Calculated properties

## Ruddlesden-Popper barium orthostannate, holes
r2SCAN + spin-orbit coupling results
highest power factor over relaxation time (300 K): 27 ×10¹⁰ W/(m K² s)
highest power factor over relaxation time (600 K): 37 ×10¹⁰ W/(m K² s)
highest power factor over relaxation time (900 K): 42 ×10¹⁰ W/(m K² s)

## TeSO₄ (No. 46), conduction electrons
HSE06 + spin-orbit coupling results
Seebeck coefficient at 900 K (doping 1e+18 per cm³): -733 μV/K
Seebeck coefficient at 900 K (doping 1e+19 per cm³): -534 μV/K
Seebeck coefficient at 900 K (doping 1e+20 per cm³): -337 μV/K
Seebeck coefficient at 900 K (doping 1e+21 per cm³): -146 μV/K

## InAlVF₆ (No. 149)
r2SCAN+U and HSE06 results
highest polar longitudinal frequency: 641 cm-1

## Rh3Bi2S2 (C2/m)
r2SCAN + spin-orbit coupling results
remark: The undoped crystal's own electrons and holes change the coefficient by 10 μV/K or more up to 10²¹ per cm³ at 300 K, up to 10²¹ at 600 K and up to 10²¹ at 900 K, and the second set's often at heavier doping and lower temperature too. Those values, of which some even have their sign reversed, hang on the overlap, and on giving electrons and holes the same relaxation time. r2SCAN can close a real gap
undoped carriers of each sign (300 K): 1.3e+21 per cm³
undoped carriers of each sign (600 K): 1.4e+21 per cm³
undoped carriers of each sign (900 K): 1.5e+21 per cm³

## CoMn5O12 (C2/m), at 600 K
r2SCAN+U+rVV10 results
frequency below which heat is carried in 100 nm grains (50%): 175 cm-1
frequency below which heat is carried in 100 nm grains (90%): 347 cm-1

## Sr₂TaO₃N (No. 63)
r2SCAN results
volume: 14.8 Å³ per atom

## Ca₂GeSe₃ (No. 71)
HSE06 + spin-orbit coupling results
undoped Seebeck coefficient (900 K): -438 μV/K

## Tb₃Cu₃Sb₄ (No. 220), 600 K
r2SCAN results
cubic forces at classical thermal displacements percent of harmonic: 25
four phonon percent of heat carrying phonons scattering: 8
tunnelling percent of conductivity: 17